Task: estimate the HSE06 result for a chemically disordered alloy of SrCu0.5Ag0.5As [#194].
Answer: theoretical electronic band gap 0.69 eV

Task: estimate the r²SCAN result for a (001)-oriented surface of titanium platinum bismuth antimonide Ti3Pt4Bi2Sb2 [#121] (half a layer of Pt termination above Sb).
Answer: E_vac − E_F 4.31 eV

Q: What does r2SCAN+rVV10 give for olivine-type Ca2GeS4 (010) (half a layer of Ca termination above S, from the bulk band edges)?
A: The VBM depth below vacuum is 5.98 eV.

Task: estimate the r²SCAN result for intermetallic Zr3TiZn8 (0001) [#160] (3 Zn termination above Zr, Zn and Zr).
Answer: E_vac − E_F 4.66 eV

Q: What does r²SCAN give for a random alloy of Co0.746Pt0.254 [Fm-3m]?
A: The alloy formation energy relative to the end members is -29.0 meV/atom, the interaction parameter of mixing Ω_mix is -0.153 eV per shared site, the net spin moment m_s is 1.51 μB/atom, the density is 12.8 g/cc and the excess volume over the linear Vegard interpolation between end members is 2.2 %.

Task: estimate the HSE06 result for an O dopant on a F site in strontium hexafluorozirconate [#67] (site 8m at 0 0.08 0.15).
Answer: E(2+/3+) - E_VBM 0.46 eV, E_CBM - E(2+/3+) 8.26 eV, E(+/2+) - E_VBM 1.52 eV, E_CBM - E(+/2+) 7.20 eV, E(0/+) - E_VBM 2.10 eV and E_CBM - E(0/+) 6.62 eV

Task: estimate the r²SCAN result for gadolinium scandate [#194].
Answer: E_form -3.76 eV/atom

Q: What does r2SCAN+rVV10 with HSE06 band edges give for Eu on La's site in LaPS4 [I41/acd] (site 8b at 0 0.25 0.12)?
A: The E(−/0) - E_VBM is 1.77 eV and the E_CBM - E(−/0) is 1.76 eV.